Task: estimate the PET-MAD-S 1.6 (machine-learned potential) result for monoclinic AgAu5Pd6 (001) (P2/m) (6.9 Å slab).
Answer: surface energy 1.21 J/m²

Q: What does GW (G₀W₀@PBE) give for B3 BeTe?
A: The theoretical band gap is 2.77 eV.
Experiment gives BeTe (F-43m) a band gap of 2.8 eV (indirect).

Q: What does DFT (r2SCAN) give for tetragonal NiPd6Mn (P4/mmm)?
A: The largest spin moment on one atom is 4.259 μB.

Task: estimate the HISS result for the (001) surface of Li2O (P42/mnm) (4.6 Å film).
Answer: electron affinity 1.57 eV

Q: What does DFT (r2SCAN) give for a neutral F interstitial in RaFeTeO6 (P312) (27-atom cell, from the pure elements)?
A: The formation energy is -1.48 eV.

Task: estimate the DFT-LDA result for orthorhombic AlCuTi (Amm2).
Answer: density of states within about 0.4 eV of the Fermi level 0.928 states/eV per atom, spin polarisation near the Fermi level -1.74 % and largest spin moment on one atom 0.910 μB

Q: What does DFT (r2SCAN) give for Co substituting for Ni in Heusler LiNi2Ge (Fm-3m) (1 in 16)?
A: The lattice constant a is 5.612 Å, the mean distance from the doped site to its 8 nearest neighbours is 2.422 Å and the change in volume per atom is -0.262 %.

Task: estimate the DFT (PBEsol) result for triclinic SnHgAgCuS2Se2 (P1).
Answer: volume 23.9 Å³ per atom

Task: estimate the hybrid DFT (HSE06) result for Br substituting for S (site 1 of 3) in HfSnS3Se (Imm2) (1 in 12).
Answer: theoretical widest gap near the Fermi level 0.804 eV and theoretical gap between filled and empty levels 0.000 eV

Task: estimate the DFT (PBEsol) result for monoclinic ScSbO4 (P21/c).
Answer: hole mass (harmonic mean over directions) 1.824 m_e, shear modulus (Hill average) 95.23 GPa, Young's modulus (Hill average) 243.7 GPa, Poisson's ratio (Hill average) 0.280 and longitudinal speed of sound in a polycrystal 7.598 km/s

Task: estimate the DFT (PBEsol) result for a Mn-for-Ni substitution in rhombohedral ZnCuNiSr (R3m) (1/8 substitution).
Answer: substitution energy 1.23 eV

Task: estimate the DFT (PBEsol) result for a B-for-C substitution in tetragonal NbTa4C4 (I4/m) (1/16 substitution).
Answer: substitution energy 0.31 eV